Calculated properties

| Compound | Space group | Method | Band gap calculated with r2SCAN including spin-orbit coupling [eV] |
|---|---|---|---|
| rhombohedral AgSe | #166 | r2SCAN with spin-orbit coupling | 0.00 |